{"compound": "GaNi2Nd2", "space_group": "Immm", "method": "MVS", "electronic density of states near the Fermi level (within about 0.2 eV) [states/eV per atom]": 1.012, "spin polarization near the Fermi level [%]": 38.46, "largest single-site spin moment (m_max) [Bohr magnetons]": 3.141}
{"compound": "Al3Ni2", "space_group": "I4/mmm", "method": "rev-vdW-DF2", "electronic density of states near the Fermi level (within about 0.2 eV) [states/eV per atom]": 0.273}
{"compound": "Ti2CGe", "space_group": "R3m", "method": "r²SCAN", "electronic density of states near the Fermi level (within about 0.2 eV) [states/eV per atom]": 0.430, "average electron speed at the Fermi level [10⁵ m/s]": 4.733, "directionally averaged bare plasma frequency [eV]": 4.874, "intraband plasma energy for polarisation parallel to the basal plane [eV]": 5.510, "unscreened plasma frequency along c [eV]": 3.249, "directionally averaged resistivity–mean free path product [10⁻¹⁶ Ω m²]": 12.00}
{"compound": "Rh2La2Sb", "space_group": "Immm", "method": "LDA", "electronic density of states near the Fermi level (within about 0.2 eV) [states/eV per atom]": 0.534}
{"compound": "Au3Ag4", "space_group": "Immm", "system": "+3.6% uniaxial strain along [010], other dimensions held", "method": "r²SCAN", "electronic density of states near the Fermi level (within about 0.2 eV) [states/eV per atom]": 0.236, "energy difference ΔE with respect to the unstrained lattice [meV per atom]": 9.597, "stress along the uniaxial loading direction (positive for tension) [GPa]": 4.740}
{"compound": "In2Pd", "space_group": "I4/mcm", "method": "r²SCAN", "remark": "doubtful", "electronic density of states near the Fermi level (within about 0.2 eV) [states/eV per atom]": 0.354}
{"compound": "Al2Ga3N4P", "space_group": "R3m", "system": "(10-10) in-plane biaxial strain of +0.5%", "method": "r2SCAN+D3(BJ)", "electronic density of states near the Fermi level (within about 0.2 eV) [states/eV per atom]": 0.067, "energy difference ΔE with respect to the unstrained lattice [meV per atom]": 0.594, "avg. in-plane stress (+ = tension) [GPa]": 1.633}
{"compound": "L12 ZrRh3", "space_group": "Pm-3m", "method": "PBEsol", "electronic density of states near the Fermi level (within about 0.2 eV) [states/eV per atom]": 0.877, "average electron speed at the Fermi level [10⁵ m/s]": 4.398}
{"compound": "TaNb2Mo5", "space_group": "I4/mmm", "method": "LDA", "electronic density of states near the Fermi level (within about 0.2 eV) [states/eV per atom]": 0.520}
{"compound": "phi-AgIn2", "space_group": "I4/mcm", "method": "PBEsol", "electronic density of states near the Fermi level (within about 0.2 eV) [states/eV per atom]": 0.391}
{"compound": "lithium borocarbide", "space_group": "P-6m2", "method": "r²SCAN", "electronic density of states near the Fermi level (within about 0.2 eV) [states/eV per atom]": 0.038}
{"compound": "NbW2S4Te2", "space_group": "Cm", "system": "at 3 GPa", "method": "BEEF-vdW", "electronic density of states near the Fermi level (within about 0.2 eV) [states/eV per atom]": 0.451}
{"compound": "AgGeBi", "space_group": "P3m1", "method": "AM05", "electronic density of states near the Fermi level (within about 0.2 eV) [states/eV per atom]": 0.420, "average electron speed at the Fermi level [10⁵ m/s]": 8.573}
{"compound": "BiSnIn2Pd", "space_group": "P3m1", "method": "revTPSS", "electronic density of states near the Fermi level (within about 0.2 eV) [states/eV per atom]": 0.457}
{"compound": "Mn3Ta2Si", "space_group": "R-3m", "method": "OFR2", "electronic density of states near the Fermi level (within about 0.2 eV) [states/eV per atom]": 0.774, "spin polarization near the Fermi level [%]": 64.68, "largest single-site spin moment (m_max) [Bohr magnetons]": 1.237}
{"compound": "AlPt2Sc3", "space_group": "Immm", "system": "(001) in-plane biaxial strain of -2%", "method": "r²SCAN", "electronic density of states near the Fermi level (within about 0.2 eV) [states/eV per atom]": 0.580, "energy difference ΔE with respect to the unstrained lattice [meV per atom]": 8.068, "avg. in-plane stress (+ = tension) [GPa]": -3.633}
{"compound": "TaNbAsBi", "space_group": "Pc", "method": "HSE06", "electronic density of states near the Fermi level (within about 0.2 eV) [states/eV per atom]": 0.149}
{"compound": "AuPt2Mg3", "space_group": "P4/mmm", "system": "(110) in-plane biaxial strain of -0.75%", "method": "AM05", "electronic density of states near the Fermi level (within about 0.2 eV) [states/eV per atom]": 0.240, "energy difference ΔE with respect to the unstrained lattice [meV per atom]": 1.114, "avg. in-plane stress (+ = tension) [GPa]": -1.447}
{"compound": "Si3CGe2", "space_group": "I-4m2", "system": "-2.4% strain applied along the [110] axis", "method": "r2SCAN+rVV10", "electronic density of states near the Fermi level (within about 0.2 eV) [states/eV per atom]": 0.050, "energy difference ΔE with respect to the unstrained lattice [meV per atom]": 4.612, "stress along the uniaxial loading direction (positive for tension) [GPa]": -3.536}
{"compound": "Zn2AgMg3", "space_group": "P4/mmm", "method": "HSE06", "remark": "doubtful: the k-mesh, or the interpolation on it, may be too coarse", "electronic density of states near the Fermi level (within about 0.2 eV) [states/eV per atom]": 0.214}
{"compound": "Pt3Si2", "space_group": "R-3m", "method": "r²SCAN", "electronic density of states near the Fermi level (within about 0.2 eV) [states/eV per atom]": 0.498}
{"compound": "La3In2", "space_group": "Immm", "system": "-3.6% biaxial strain in the (010) plane", "method": "HSE06", "electronic density of states near the Fermi level (within about 0.2 eV) [states/eV per atom]": 0.607, "energy difference ΔE with respect to the unstrained lattice [meV per atom]": 21.08, "avg. in-plane stress (+ = tension) [GPa]": -3.022}
{"compound": "SnSi5C2", "space_group": "Amm2", "method": "HSE06", "electronic density of states near the Fermi level (within about 0.2 eV) [states/eV per atom]": 0.187, "Hill-averaged shear modulus G_H [GPa]": 46.67, "isotropic Young's modulus in the Voigt–Reuss–Hill (VRH) scheme [GPa]": 123.7, "isotropic Poisson ratio (VRH)": 0.325, "Vickers hardness (empirical model) [GPa]": 7.047, "aggregate compressional wave velocity V_P [km s⁻¹]": 6.944}
{"compound": "Pt", "space_group": "Fm-3m", "system": "+3% uniaxial strain along [001]", "measured": "unstrained Pt (Fm-3m): plasma energy 6.6 eV (300 K, infrared Drude fit), plasma energy 5.1 eV", "method": "PBEsol", "electronic density of states near the Fermi level (within about 0.2 eV) [states/eV per atom]": 1.788, "average electron speed at the Fermi level [10⁵ m/s]": 4.282, "directionally averaged bare plasma frequency [eV]": 8.829, "intraband plasma energy for polarisation parallel to the basal plane [eV]": 8.865, "unscreened plasma frequency along c [eV]": 8.756, "directionally averaged resistivity–mean free path product [10⁻¹⁶ Ω m²]": 3.526}